Calculated properties

- Sc-Os-In compound Sc8OsIn23 in P4/mmm, Os in dilute solid solution: DFT-r2SCAN heat of solution of the dopant 0.84 eV, heat of solution of the dopant at saturation 0.92 eV, change of volume by one atom of the dopant -21.6 Å³, binding energy of the dopant with a vacancy 0.00 eV